Crystal	Space group	System	Functional	Remark	Result
Ga2AlBN4	#111	+1.5% (001) biaxial strain	SOGGA	-	mean atomic volume 9.6 Å3/atom
Sc2Cu3Ga	R-3m	-	PET-OMat-S (machine-learned potential)	-	mean atomic volume 15.6 Å3/atom
Au3BiS4	#121	-	PET-OMAD-S (machine-learned potential)	-	mean atomic volume 23.7 Å3/atom
MgZrN2	R-3m	+2% biaxial strain in the (0001) plane	r2SCAN	-	ε_⊥ (normal to the (0001) plane) -0.738 %
SrAgNiZn	#160	-	MACE-MPA-0 (machine-learned potential)	-	mean atomic volume 22.9 Å3/atom
ordered Mg0.5Hg0.25Zn0.25Te	#25	+1.6% (100) biaxial strain	r2SCAN+D3(BJ)	doubtful	low-frequency dielectric constant 11.0
FrRbAg2Te2	#164	at p = 1.5 GPa	HISS	-	computed lowest direct bandgap 1.686 eV
SrMgGa4	#191	-	r2SCAN	-	average DOS within approximately ±0.2 eV of the Fermi level 0.410 states/eV per atom; direction-averaged Drude plasma frequency 6.858 eV; in-plane Drude plasma frequency 7.599 eV; c-axis Drude plasma frequency 5.059 eV; orientation-averaged ρλ product 10.36 10⁻¹⁶ Ω m²; product of resistivity and electron mean free path in the ab plane 8.751 10⁻¹⁶ Ω m²
Ir8PdPt	#83	-	r2SCAN	-	crystallographic density D_x 21.28 g/cm^3; average nearest-neighbour interatomic distance 2.690 Å; cell length a 6.100 Å; unit cell dimension c 3.858 Å; average nearest-neighbor distance around Pt (CN = 12) 2.734 Å; average nearest-neighbor distance around Pd (CN = 12) 2.738 Å
SbSeCl	#12	+3% (100) biaxial strain	rVV10	without LO-TO splitting	highest-frequency Γ mode without LO–TO splitting 206 cm⁻¹
SrCa2Cu	#99	-	PBEsol	-	lowest q = 0 optical phonon frequency ν_opt (minus sign if imaginary) 70.16 cm⁻¹; basal-plane ρ_e-ph at 300 K 21.81 uOhm cm; phonon-limited electrical resistivity ρ_c at 300 K 19.25 uOhm cm; λ_ep 0.230; electronic MFP λ_e (T = 300 K) 10.89 nm
Ru3Ir	#187	-	r2SCAN	-	basal-plane ρ_e-ph at 300 K 7.603 uOhm cm; phonon-limited electrical resistivity ρ_c at 300 K 9.094 uOhm cm; λ_ep 0.432; electronic MFP λ_e (T = 300 K) 7.444 nm